{"compound": "InGaZnO4 in a low-density amorphous state at 4.75 g/cm³", "system": "In atom (neighbours O at 2.04, 2.06, 2.07 and 2.09 Å; nearest metal In at 3.04 Å; 2.32 Å from the defect) at an O vacancy (charge +1; the missing O was bonded to 2 In and 1 Ga; nearest metals Ga at 1.8 Å, In at 2.3 Å, In at 2.6 Å, Zn at 2.7 Å and Ga at 3.1 Å)", "method": "r²SCAN", "remark": "not checked against measurements; a learned potential made the glass; this method's Ga and In couplings were 30 to 70% too small in two measured radicals; the isotropic part lacks core polarization; this form is never the stable one in HSE06", "isotropic hyperfine parameter a for In-115 [MHz]": 258, "¹¹⁵In hyperfine interaction along the principal axis of weakest coupling [MHz]": 244, "principal hyperfine parameter Aii of ¹¹⁵In (second largest in magnitude) [MHz]": 248, "largest-magnitude principal value of the ¹¹⁵In hyperfine tensor [MHz]": 280}